{"compound": "Nb2O8TaV", "space_group": "Imm2", "system": "(010) surface, film thickness 10.2 Å", "method": "DFT (PBEsol)", "remark": "not the ground state", "total magnetic moment per atom [μB/atom]": 0.21}
{"compound": "CaFe2Si2", "space_group": "I4/mmm", "system": "(101) surface, 7.2 Å film", "method": "HSE06 hybrid DFT", "total magnetic moment per atom [μB/atom]": 0.86}